{"compound": "grain boundary diffusion of As along the Σ5 (210)[001] symmetric tilt grain boundary in fcc Rh", "method": "PBEsol", "remark": "the same calculation in r2SCAN missed its lab check", "ΔE_seg (reference: most stable solute site in bulk Rh, negative = segregation favored) [eV]": -1.29}